Computed values

formula, space group, case, method, remark, result, experiment
Pt4SSe2Te5, P3m1, "neutral Pt vacancy (site 2 of 4), 36-atom cell, from the pure elements", r²SCAN, doubtful: it includes the strain energy of another functional's geometry, formation energy E_f 1.9 eV, -
rhombohedral GaZn3ScO6, R3m, "V(Zn)[0] center (site 3 of 3), 33-atom supercell", r²SCAN, -, total spin magnetic moment of the cell 1.998 μB; maximum local spin moment 0.438 μB, -
(100)-oriented tetragonal MoNbN surface, P4/nmm, film thickness 7.7 Å, r²SCAN, -, mean nearest-neighbour distance 2.096 Å; separation of the film's two opposite outermost atomic planes 6.190 Å; shortest interatomic distance 1.982 Å, -
(110)-oriented orthorhombic Ni2CoB surface, Cmcm, film thickness 5.2 Å, GGA-PBEsol, -, total magnetic moment per atom 0.4 Bohr magnetons per atom, -
monoclinic Cu6Cs2S2TeSe, Cm, -, LDA, doubtful: it includes the strain energy of another functional's geometry, "E_mix (ref. CsCu3SSe and CsCu3STe, both P3m1) 2.840 meV atom⁻¹", -
monoclinic AlZnAuTi, P2/m, -, r²SCAN+D3(BJ)-ATM, -, mean density of states in a window of roughly ±0.4 eV centred on EF 0.545 states/eV per atom, -
rhombohedral TaZrC2, R-3m, -, r²SCAN, -, unit-cell edge length a 3.237 Å; lattice parameter c 31.78 Å, -
YCuOSe, P4/nmm, "(100) surface, 9.6 Å film", HISS, -, computed smallest direct gap 1.982 eV, "bulk YCuOSe (P4/nmm): optical gap = 2.58 eV (polycrystal, bulk)"
monoclinic RbGeFBr2, P21/m, "Ga(Ge) center, 1 in every 6 substituted", HSE06, -, computed largest spacing between adjacent energy levels near the Fermi level 1.972 eV; computed HOMO-LUMO gap 1.972 eV; total spin magnetic moment of the cell 1 μB; maximum local spin moment 0.144 μB, -
orthorhombic Al3In4Sb7, Imm2, "V(In)[0] center (site 2 of 2), 28-atom host supercell, chemical potentials taken from the elemental phases", OFR2, doubtful: it includes the strain energy of another functional's geometry, formation energy E_f 2.8 eV, -
Au8Sb, -, "(110) film, around 13 angstroms thick, outermost gold swapped out for silver", HSE06, -, computed band gap 0.0 eV, -
(100)-oriented tetragonal Al4CuNiRu2 surface, I4mm, film thickness 10.0 Å, r²SCAN+rVV10, doubtful: it includes the strain energy of another functional's geometry, surface energy 2.3 J m-2, -